First-principles data

1. amorphous InGaZnO4 (cooled at 3 K/ps), Ga atom (neighbours O at 1.87, 1.91, 1.92 and 1.99 Å; H at 1.80 Å; nearest metal Zn at 2.84 Å; 1.8 Å from the defect) at interstitial H (charge -1; as H on metal; nearest metals Ga at 1.8 Å, In at 1.9 Å, Ga at 2.6 Å, In at 2.8 Å and Zn at 3.5 Å): HSE06 on r2SCAN geometries (remark: such values missed their lab check; a learned potential made the glass; usually not the lowest form at this charge; includes a lasting rearrangement of the glass) gallium-71 quadrupolar coupling C_Q 12.2 MHz, quadrupolar asymmetry 0.77
2. RhSi (Pnma), Br trapped at a vacancy of Si, Br next to 6 Rh and 4 Si: RPBE on rescaled r2SCAN geometries (remark: not checked against measurements; the lowest interstitial has a host atom off its site, which may take a high barrier to reach; the small cell strains the interstitial, raising its energy) binding energy of interstitial bromine to the vacancy excluding ZPE (positive for attraction) 4.87 eV, Br–vacancy binding energy (relative to interstitial Br, positive for attraction, with r2SCAN ZPE correction) 4.87 eV
3. HfZrO4 (HZO) (Pc), La–vacancy defect pair (LaZr–VO), polar orthorhombic phase, Hf and Zr in alternate (001) planes, charge 0, spin 1/2, on the O site with 1 Hf and 2 Zr at a mean 2.11 Å, about C1 symmetry, nucleus: Hf with 7 O at 2.03 to 2.26 Å, 3.51 Å from the atom with the most spin: r2SCAN on HSE06 geometries net spin within the atom's Voronoi cell 0.007 electrons
4. 4H-SiC (P63mc), Be on Si's site next to Sc on Si's site, 4H polytype, charge 0, spin 1/2, on the quasi-cubic site of Si and the quasi-cubic site of Si, about C1 symmetry, nucleus: Si with 3 C at 1.81 to 1.83 Å, 2.93 Å from the atom with the most spin: r2SCAN on HSE06 geometries (remark: the isotropic part lacks core polarization) ²⁹Si isotropic hyperfine coupling constant -15.7 MHz, anisotropic HF interaction constant b for ²⁹Si (defined by A∥ = a + 2b) -6.38 MHz
5. first transition state in the aqueous cleavage of the Si-O bond of Si(OH)F2-OSi(OH)3 (a cluster model of SiO2) by two HF, 3 further explicit waters, etchant at 1 mol/L, its parts already together, associative path; at this point: Si-F forms: B3LYP-D4/C-PCM Si–O_LG distance (LG: leaving group) 1.605 angstrom, absolute value of the imaginary frequency 201 cm-1, incipient Si–F bond length 2.234 angstrom, angle θ between the incipient bond and the bond to the leaving group (LG) 84 degrees
6. rutile stannic oxide (P4_2/mnm), Au at the Sn position (AuSn), charge -1, spin 1, about D2h symmetry, nucleus: Sn with 6 O at 2.02 to 2.08 Å, 3.73 Å from the atom with the most spin, mean of 4 alike: HSE06 (remark: the ground state is unsure; the isotropic part lacks core polarization) isotropic ¹¹⁹Sn hyperfine coupling constant A_iso -46.7 MHz, anisotropic ¹¹⁹Sn hyperfine coupling constant b (A∥ = a + 2b) -3.32 MHz
7. monoclinic hafnium dioxide, Al–S defect pair (AlHf–SO), charge 0, spin 1/2, on the O site with 3 Hf at a mean 2.08 Å, about C1 symmetry, nucleus: S with 1 Al at 2.25 Å, 1 O at 2.28 Å and 3 Hf at 2.56 to 3.02 Å, part of the defect and with the most spin: DD-PBE0 on HSE06 geometries (remark: this charge is never the stable one; the isotropic part lacks core polarization) isotropic ³³S hyperfine constant 52.1 MHz, anisotropic ³³S hyperfine parameter b (A∥ = a + 2b) 48.1 MHz
8. amorphous mixed oxide of indium, gallium and zinc in the atomic proportions 1:4:1, O atom (bonded to 1 In and 2 Ga at 1.82 to 2.11 Å), defect-free, quenched sample 5: r2SCAN (remark: such values missed their lab check; a learned potential made the glass) ¹⁷O quadrupole coupling constant (C_Q) 4.82 MHz, quadrupolar asymmetry 0.85